Calculated properties

monoclinic HfO2 (space group P21/c), interstitial Ir, charge 0, spin 1/2, about C1 symmetry, nucleus: O with 3 Hf at 2.05 to 2.18 Å and 1 Ir at 2.47 Å, 2.47 Å from the atom with the most spin | HSE06 (remark: this charge is never the stable one) | isotropic ¹⁷O hyperfine coupling a: -71.7 MHz | axial ¹⁷O hyperfine coupling b (A∥ = a + 2b): -22.2 MHz | net spin on the atom (in its Voronoi cell): 0.147 electrons | net s spin on the atom (in its PAW sphere): 0.009 electrons | net p spin on the atom (in its PAW sphere): 0.109 electrons
corundum (aluminum oxide), substitutional Li on the Al site (LiAl), charge -1, spin 1/2, about C1 symmetry, nucleus: O with 4 Al at 1.87 to 2.01 Å, 2.49 Å from the atom with the most spin | r2SCAN on HSE06 geometries (remark: in a test radical the isotropic part was over 25% off the all-electron value) | isotropic ¹⁷O hyperfine coupling a: -22.0 MHz | axial ¹⁷O hyperfine coupling b (A∥ = a + 2b): -22.5 MHz
monoclinic zirconium dioxide, Ta–Sr complex (TaZr–SrZr), charge 0, spin 1/2, about C1 symmetry, nucleus: O with 1 O at 2.09 Å and 4 Zr at 2.22 to 2.47 Å, 2.09 Å from the atom with the most spin | HSE06 (remark: this charge is never the stable one) | isotropic ¹⁷O hyperfine coupling a: -79.4 MHz | axial ¹⁷O hyperfine coupling b (A∥ = a + 2b): -70.0 MHz | quadrupole coupling eQVzz/h of ¹⁷O: -6.52 MHz | field-gradient asymmetry η: 0.02 | net spin on the atom (in its Voronoi cell): 0.431 electrons | net s spin on the atom (in its PAW sphere): 0.012 electrons
HfZrO4 (space group Pc), La on Hf's site next to interstitial H, polar orthorhombic phase, Hf and Zr in alternate (001) planes, charge -1, spin 1/2, about C1 symmetry, nucleus: O with 2 Zr at 2.11 to 2.30 Å and 2 Hf at 2.13 to 2.20 Å, 2.3 Å from the atom with the most spin | PBEsol on HSE06 geometries (remark: this charge is never the stable one) | isotropic ¹⁷O hyperfine coupling a: -5.17 MHz | axial ¹⁷O hyperfine coupling b (A∥ = a + 2b): -2.94 MHz | quadrupole coupling eQVzz/h of ¹⁷O: -1.15 MHz | net spin on the atom (in its Voronoi cell): 0.030 electrons